Simulation summary

With r²SCAN on r²SCAN+rVV10 geometries, we obtain for a C atom (in a molecule with no bond to the surface; bonded to 3 H and C; one of 2 alike) of intact adsorbed Hf(MeCp)2Me(OMe) on amorphous SiO2 with 4.1 Si-CH3 per nm² (coverage 0.69 per nm²) (remark: one small patch, and a learned potential made the glass) a Bader charge of C (ground state) of -0.02 e, a Bader charge of C (with the core hole, counting its charge) of -1.12 e, an adsorbate's gain of Bader electrons with the core hole (which overstates the charge transfer) of 0.03 and a range of the initial-state C 1s shifts over the like atoms (highest less lowest) of 0.14 eV. Calculations on a C atom (bonded to H, 2 C and Co; one of 5 alike) of intact adsorbed CoCp(CO)2 on hydroxylated (1̄11) face of monoclinic-phase HfO₂ bearing 2.3 terminal and 2.3 bridging OH groups per square nanometer (surface coverage 0.76 nm⁻²) with r²SCAN on r²SCAN+rVV10 geometries (remark: a bond of the surface opens; less sure, as electrons probably drifted into a level that the hole pulls down) yield a Bader charge of C (with the core hole, counting its charge) of -1.24 e and an adsorbate's gain of Bader electrons with the core hole (which overstates the charge transfer) of 0.19. With r²SCAN on r²SCAN+rVV10 geometries, we obtain for a C atom (bonded to 2 H, N and C; C-N 1.47 Å, C-C 1.52 Å; one of 3 alike) of intact adsorbed Hf(NEtMe)4 on pristine Ru(0001) (surface coverage 0.63 nm⁻²) a Bader charge of C (ground state) of 0.32 e, a Bader charge of C (with the core hole, counting its charge) of -0.76 e, an adsorbate's gain of Bader electrons with the core hole (which overstates the charge transfer) of 0.56 and a range of the initial-state C 1s shifts over the like atoms (highest less lowest) of 0.09 eV. With r²SCAN on r²SCAN+rVV10 geometries, we obtain for a C atom (in CH3; bonded to 3 H, and to Ga of the surface) of reacted InMe3 (split into CH3In (on Ga and N), CH3 (on N) and CH3 (on Ga)) on bare GaN (101̄0) substrate (surface coverage 1.01 nm⁻²) (remark: other products may be lower) a Bader charge of C (ground state) of -0.37 e, a Bader charge of C (with the core hole, counting its charge) of -1.23 e and an adsorbate's gain of Bader electrons with the core hole (which overstates the charge transfer) of 0.36. Calculations on a C atom (bonded to H, 2 C and Ru; one of 4 alike) of intact adsorbed tricarbonyl(1,3-cyclohexadiene)ruthenium on pristine Cu(111) (surface coverage 1.14 nm⁻²) with r²SCAN on r²SCAN+rVV10 geometries (remark: at best metastable, as a reacted form is lower; a charge-transfer final state, so the main line may lie higher) yield a Bader charge of C (with the core hole, counting its charge) of -1.09 e and an adsorbate's gain of Bader electrons with the core hole (which overstates the charge transfer) of 0.86. Calculations on a C atom (in C5H9N2, which has no bond to the surface; bonded to 3 H and N; one of 2 alike) of reacted 1,3-dimethylimidazol-2-ylidene (turned into C5H9N2 (with H from the slab, with no bond to the surface)) on TiN(111), with a full layer of O in the places of the next N, and H on one O in three (coverage 1.08 per nm²) with r²SCAN on r²SCAN+rVV10 geometries (remark: an idealized termination; other products may be lower) yield a Bader charge of C (ground state) of 0.33 e. Calculations on a C atom (in C5MoO5; bonded to O and Mo; one of 5 alike) of reacted Mo(CO)6 (split into C5MoO5 (on Ge) and CO (on Ge)) on p(2×2) asymmetric-dimer reconstruction of clean Ge(100) (surface coverage 0.78 nm⁻²) with r²SCAN on r²SCAN+rVV10 geometries (remark: other products may be lower) yield a Bader charge of C (ground state) of 0.85 e and a range of the initial-state C 1s shifts over the like atoms (highest less lowest) of 0.20 eV. With r²SCAN on r²SCAN+rVV10 geometries, we obtain for a C atom (in C4H10Ga; bonded to 3 H and C; one of 2 alike) of the adsorbed product of the step N-H* + GaEt3 → N-GaEt2* + C2H6 on (0001) surface of β-Si₃N₄ with NH₂ and NH coverages of 6.0 and 6.0 nm⁻² (surface coverage 0.67 nm⁻²) (remark: the product may have lower forms) a Bader charge of C (ground state) of 0.00 e, a Bader charge of C (with the core hole, counting its charge) of -1.09 e and an adsorbate's gain of Bader electrons with the core hole (which overstates the charge transfer) of 0.14.